Q: What does HSE06@PBE give for the (001) surface of monoclinic HfO2 (P21/c) (7.9 Å film)?
A: The electron affinity is 2.33 eV.
In experiments on HfO2 (phase not stated), the electron affinity is 2.7 eV.

Task: estimate the DFT-PBEsol result for a (11$\bar{2}$0) slab of rhombohedral ScZnInO$_4$ (R3m) (8.5 Å film).
Answer: electron affinity 3.50 eV

Q: What does PBE+D3(BJ) give for the (0001) surface of corundum-type In2O3 (R-3c) (7.3 Å film)?
A: The electron affinity is 5.00 eV.
In the lab, In2O3 (Ia-3) shows an electron affinity of 4.45 eV.

Task: estimate the DFT (r2SCAN) result for a (1 0 0) slab of monoclinic Te$_2$Se (C2) (7.2 Å film).
Answer: electron affinity 4.01 eV

Q: What does DFT-PBE give for a (11$\bar{2}$0) slab of trigonal GaBP$_2$ (P3m1) (3.5 Å film)?
A: The electron affinity is 4.30 eV.

Q: What does DFT-PBEsol give for a (11$\bar{2}$0)-cut slab of ordered Cs$_{0.5}$K$_{0.5}$Br (about 7 Å thick)?
A: The electron affinity is 1.56 eV.

Q: What does r2SCAN+D3(BJ) give for an atomically thin sheet of monoclinic ordered Hf$_{0.5}$Zr$_{0.5}$Se$_2$ (P2/c) (2 layers)?
A: The electron affinity is 5.10 eV.

Task: estimate the DFT-PBE result for a (1 1 0) slab of tetragonal zircon BiVO$_4$ (5.2 Å film).
Answer: electron affinity 4.55 eV

Task: estimate the r2SCAN+rVV10 result for an atomically thin sheet of monoclinic VSn$_2$S$_6$ (C2/m) (2 layers) (remark: doubtful: the cells may differ in a second way, such as a distortion that only some of them made, so their differences needn't come from the stated change).
Answer: electron affinity 6.20 eV

Q: What does DFT-PBEsol give for a (11$\bar{2}$0) slab of rhombohedral Pb$_3$Cd$_2$SeTe$_4$ (R$\bar{3}$m) (4.4 Å film)?
A: The electron affinity is 3.87 eV.

Q: What does HSE06@PBE give for the (010) surface of MgCd2S3 (Imm2) (6.1 Å film)?
A: The electron affinity is 3.64 eV.

Task: estimate the r2SCAN+rVV10 result for an atomically thin sheet of trigonal CdH$_2$O$_2$ (P$\bar{3}$m1) (3 layers).
Answer: electron affinity 2.10 eV

Task: estimate the DFT-PBEsol result for a (1 0 0) slab of anti-K2NiF4-type Sr$_4$Sb$_2$O (4.9 Å film).
Answer: electron affinity 2.27 eV

Task: estimate the rSCAN result for a (11$\bar{2}$0) slab of rhombohedral ordered Si$_{0.5}$Ge$_{0.5}$ (R$\bar{3}$m) (7.9 Å film, hydrogen-capped).
Answer: electron affinity 3.35 eV

Task: estimate the PBE+SOC result for an atomically thin sheet of trigonal MoSeTe (P$\bar{3}$m1) (1 layer) (remark: doubtful).
Answer: electron affinity 3.46 eV

Task: estimate the DFT (LDA) result for a (1 1 0) slab of tetragonal Na$_3$Cl$_2$Br (I4/mmm) (11.4 Å film).
Answer: electron affinity 2.34 eV

Task: estimate the HSE06@PBE result for a (0 1 0) slab of monoclinic ordered Sn$_{0.5}$Si$_{0.5}$O$_2$ (P2$_1$/c) (9.1 Å film).
Answer: electron affinity 5.46 eV

Task: estimate the WC result for an atomically thin sheet of WTe$_2$ (under -0.75% of biaxial strain in its plane).
Answer: electron affinity 3.44 eV

Task: estimate the DFT-PBE result for the (11-20) surface of ZrSiC2 (P63mc) (6.6 Å film).
Answer: electron affinity 2.56 eV

Q: What does DFT (LDA) give for a (1 0 0) slab of monoclinic GeSiN$_2$O (P2$_1$) (19.2 Å film)?
A: The electron affinity is 4.19 eV.

Q: What does DFT-PBEsol give for a (0 0 1) slab of orthorhombic NaTaO$_3$ (Pnma) (10.9 Å film)?
A: The electron affinity is 3.43 eV.

Task: estimate the HSE06@PBE result for an atomically thin sheet of monoclinic ordered Sn$_{0.5}$Ge$_{0.5}$Sb$_2$Te$_4$ (P2/m) (2 layers).
Answer: electron affinity 4.07 eV

Task: estimate the DFT-PBE result for a (0 1 0) slab of double perovskite MgLa$_2$TiO$_6$ (5.6 Å film).
Answer: electron affinity 1.87 eV

Q: What does HSE06@PBE give for the (010) surface of Na3PN2O6 (Imm2) (10.5 Å film)?
A: The electron affinity is 2.30 eV.